Co3Ga2SnGe [C2/c], no spin | BEEF-vdW (remark: doubtful: it includes the strain energy of another functional's geometry) | E − E(FM start): 19.53 meV per Co atom